Calculated properties

rev-vdW-DF2 on r2SCAN+rVV10 geometries predicts that the reaction La-O + HF → La-F + H-O of one molecule with one La-O bond in La2Si2O7 glass (for a single typical 2.51 Å bond, target La 7-fold coordinated by O, leaving O attached to 1 Si and 2 La at 97° and 136° to the bond) (remark: the same calculation in r2SCAN+rVV10 missed its lab check on reaction energies; a learned potential made the glass; other bonds change too; the search is unsure in glasses with a metal; the molecule falls apart with no barrier) has an energy of the product minus that of the free molecule plus the empty glass of -0.64 eV.
transition-state theory on ωB97M-V//r2SCAN+rVV10 gives tricarbonyl(trimethylenemethane)ruthenium adsorbed on a full inhibitor layer of (tert-butyl)(dimethylamino)dimethylsilane (bound by SiMe2(tBu)(NMe2) + H* → SiC6H15* + C2H7N; 2.1 per nm²) on a-SiO2 slab with 4.1 surface OH per nm² (1.45 nm² periodic slab, gas held at 10 Pa) (remark: not checked against measurements; one patch of a glass that a learned potential made; the slab has a lower form; with estimated vibrations) a log10 θ_eq of the intact molecule at 250 °C, neglecting reactions of -7.4.